HSE06 gives monoclinic ordered Mg0.5Cd0.5S0.75Se0.25(010) surface [Cm] (film thickness 10.3 Å) an ionization potential of 6.64 eV.
r2SCAN+SOC gives monoclinic In4La3Mg2(110) surface [C2/m] (film thickness 9.0 Å) an E_vac − EF of 3.17 eV.
HSE06 gives hexagonal Nb4InC2Bi(11-20) surface [P-6m2] (film thickness 4.9 Å) an E_vac − EF of 3.92 eV.
r2SCAN predicts that a neutral Pb-on-Zn antisite in Rb4Zn2PbSn [Amm2] (32-atom cell, from the pure elements) has a ΔEf of 0.41 eV.
r2SCAN predicts that a neutral Fe-on-Y antisite in rhombohedral Fe9Y2La [R-3m] (supercell size: 36 atoms) has a density of electronic states g(E) within roughly 0.4 eV on either side of the Fermi level of 0.753 states/eV per atom, a spin polarisation in the vicinity of the Fermi level of -60.31 %, a total spin moment ms of the cell of 61.32 Bohr magnetons and a maximum atom-resolved spin moment of 3.057 Bohr magnetons.
r2SCAN+rVV10 predicts that the (100) surface of SrCuCrAs2 [I-4m2] (6.0 Å film) has an E_vac − EF of 3.77 eV.
rVV10 predicts that a substitutional I impurity at the S site (site 2 of 2) in rhombohedral molybdenum(IV) sulfide (substituted fraction x = 1/32) has a substitutional energy of 2.08 eV.
PBEsol predicts that Mg3Y3Zn2Al [P31m] has a density of electronic states g(E) within roughly 0.4 eV on either side of the Fermi level of 0.671 states/eV per atom.
HSE06 gives a neutral missing Mo atom (site 3 of 3) in orthorhombic ordered W0.25Mo0.75C [Pmn21] (32-atom supercell, referenced to the pure elements) (remark: doubtful: it includes the strain energy of another functional's geometry) a ΔEf of 6.76 eV.
HISS predicts that tetragonal HfNi2Ge2(100) surface [I4/mmm] (film thickness 7.6 Å) has an E_vac − EF of 4.64 eV.
LDA gives triclinic Ga9In2Zn10Cu3La6 [P1] (middle impurity pair) (remark: doubtful: the average over energy may be far from the value at the Fermi level itself, and can even change the other way) a density of electronic states g(E) within roughly 0.4 eV on either side of the Fermi level of 0.379 states/eV per atom.
r2SCAN+D3(BJ) gives a neutral S-on-Te antisite (site 1 of 3) in monoclinic ordered Cd0.25Zn0.75S0.25Te0.75 [Pm] (32-atom supercell, referenced to the pure elements) a ΔEf of -0.62 eV.
r2SCAN gives a neutral Si-on-Zn antisite in monoclinic ZnSi3O7 [Cc] (supercell size: 44 atoms) a mean outward relaxation of the nearest neighbours around the defect of -0.023 Å and a largest displacement of a host atom of 0.386 Å.
r2SCAN+D3(BJ) gives a neutral missing O atom in rutile-type silicon dioxide (oxygen-rich, 24 atoms/cell) (remark: doubtful: it includes the strain energy of another functional's geometry) a ΔEf of 7.10 eV.
r2SCAN gives orthorhombic Zr2HfSc(001) surface [Pnma] (film thickness 19.2 Å) an E_vac − EF of 3.18 eV.
HSE06 predicts that rhombohedral ordered Cd0.8Zn0.2Se0.4Te0.6(11-20) surface [R3m] (film thickness 6.6 Å) has a theoretical energy gap of 2.30 eV.